DFT results

Compound & Symmetry & Functional & net magnetic moment μ [μ_B/atom] \\
\hline
Mo7TaGe4Si12 & P4/mmm, No. 123 & r2SCAN & 0.00 \\
Al3Zr4La2C3 & C2/m, No. 12 & r2SCAN & 0.00 \\
Zr15HgBi16O56 & P1, No. 1 & r2SCAN & 0.00 \\
Hf2Mg & P-3m1, No. 164 & r2SCAN & 0.00 \\